With r²SCAN+rVV10, we obtain for the band of the umbrella of SiH3 bonded to O (mixed with the Si-O stretch of O bonded to Hf and Si; antisymmetric Hf-O stretch of O bonded to Hf and Si; the higher in wavenumber of 2 such; one mode per cell) at the reacting site after the step Hf-O-H* + SiH3(NiPr2) → Hf-O-SiH3* + HNiPr2 (earlier: HfCl4 binds at O-H and loses Cl as HCl, then H2O replaces the grafted group's Cl with OH, releasing HCl (three times)) on low-cristobalite SiO2(101) (single-silanol coverage: 4.9 nm⁻²) (lateral cell size 1.6 nm²) (remark: the product may have lower forms) a relative contribution of the named vibration to the band of 22 %. With r²SCAN+rVV10, we obtain for the band of the skeletal bend at B bonded to two Cl and Si (mixed with the skeletal bend at Si bonded to B and three Si; motion of the slab's own bonds; one mode per cell) at the reacting site after the step BCl3(g) → BCl2* + Cl* (at the two atoms of one dimer (bare Si and bare Si)) on otherwise hydrogen-saturated 2×1 silicon (001) surface (lateral cell size 2.4 nm²) (remark: the product may have lower forms) a relative contribution of the named vibration to the band of 36 %.